DFT results

| crystal | system | theory | remark | log₁₀ of the uptake selectivity ratio, TiN(100) over SiO2, at 150 °C | log₁₀ of the uptake selectivity ratio, TiN(100) over SiO2, at 250 °C | log₁₀ of the uptake selectivity ratio, TiN(100) over SiO2, at 350 °C |
|---|---|---|---|---|---|---|
| bare TiN(100) versus amorphous SiO2 with 4.1 OH per nm² | initial uptake of HfI4 with no inhibitor, precursor pressure at the surface 10 Pa | transition-state theory on r2SCAN+rVV10 (no better than guessing on published processes) | this method missed its lab check on sticking probabilities; first steps on ideal surfaces, not a film's selectivity; one patch of a glass that a learned potential made; the reference surface relaxed to a lower form; the slab has a lower form; this approach missed its lab check on selectivity; uptake on TiN(100) may be too high | 0.0 | 0.0 | 0.0 |